DFT results

zinc-blende Si$_{0.5}$Ge$_{0.5}$, tantalum replacing silicon ($\mathrm{Ta_{Si}}$), an ordered alloy, charge 0, spin 1/2, about D2d symmetry by DD-PBE0 on HSE06 geometries -> N↑ − N↓ summed over all Ge atoms 0.15 electrons, N↑ − N↓ summed over all Si atoms 0.12 electrons, N↑ − N↓ summed over all Ta atoms 0.73 electrons
germanium-I, substitutional manganese impurity ($\mathrm{Mn_{Ge}}$), charge -1, S = 2, close to Cs site symmetry, experimental lattice parameters by PBEsol on HSE06 geometries -> N↑ − N↓ summed over all Ge atoms 0.07 electrons, N↑ − N↓ summed over all Mn atoms 3.93 electrons